| formula | symmetry | theory | remark | heat of formation [eV per atom] |
|---|---|---|---|---|
| LaPt2Ag3 | No. 191 | HSE | - | -0.49 |
| PtSn2S5Se | P3m1 | HSE06+D3(BJ) | - | -0.57 |
| ordered RuSi0.5Ge1.5 | No. 156 | PBEsol+SOC | doubtful: it includes the strain energy of another functional's geometry | 0.13 |
| TbY2AuZn2 | P-3m1 | MACE-MPA-0 (machine-learned potential) | - | -0.53 |
| Au5Sn2 | P4/mmm | r²SCAN+SOC | - | 0.02 |
| Si9C | No. 160 | HSE | - | 0.21 |
| Ca2CdH6 | No. 225 | r²SCAN | - | -0.23 |
| SnSi3Ge3C | No. 8 | PET-OMAD-S (machine-learned potential) | - | 0.26 |
| MgHf3N4 | No. 221 | HSE | - | -1.68 |
| Ti2WPd3Ge3 | No. 38 | DFT-LDA | doubtful: it includes the strain energy of another functional's geometry | -0.47 |
| Zn3Sn3Sb5P | Cm | GGA-PBEsol | doubtful: it relaxed to a cell whose proportions differ from the given one's by over 8% | -0.02 |
| ScBi3Se4Te2 | No. 8 | PET-OMAD-S+D3(BJ) (machine-learned potential) | - | -0.60 |
| K5InO2S | No. 123 | r²SCAN | - | -1.12 |
| Ti2V3Ni | No. 166 | GGA-PBEsol | - | -0.15 |
| HfZr2Ti6CN2 | No. 8 | PET-OMat-S (machine-learned potential) | - | -0.83 |
| SrPdRuGe2 | I-4m2 | MACE-MPA-0 (machine-learned potential) | - | -0.61 |
| ordered MgS0.5Se0.25Te0.25 | No. 38 | HSE | - | -1.36 |
| HfZrSSe2Te | P1 | r²SCAN+D3(BJ) | - | -1.50 |
| Mn7Al2 | No. 164 | DFT-LDA | doubtful: it includes the strain energy of another functional's geometry | -0.13 |
| La2ScSbTe6 | No. 8 | HSE06+D3(BJ) | - | -1.21 |
| Al2NP | Pmn21 | MS-B86bl | - | -0.73 |
| CaYSn2 | No. 38 | BEEF-vdW | - | -0.63 |
| LaIn2Ge2 | No. 164 | r²SCAN+SOC | - | -0.46 |
| HfCuAl2 | No. 123 | GGA-PBEsol | - | -0.37 |
| ordered Mg0.5Cd0.5Pd | No. 225 | HSE | doubtful: it includes the strain energy of another functional's geometry | -0.73 |
| VGa | No. 63 | MACE-MPA-0 (machine-learned potential) | - | -0.14 |
| Ta2MoGa | P4/mmm | HSE | - | -0.24 |
| Ti3Rh2NiGaAl2 | No. 38 | mBEEF | doubtful: it includes the strain energy of another functional's geometry | -0.83 |
| NaHg2GaTe4 | No. 121 | GGA-PBEsol | - | -0.32 |
| PoCl | No. 12 | r²SCAN+D3(BJ)-ATM | - | -0.56 |
| BeZn4Se3Te2 | No. 44 | vdW-DF-cx | doubtful: it includes the strain energy of another functional's geometry | -0.53 |
| CuAg3In2 | P2/m | DFT-LDA | - | 0.00 |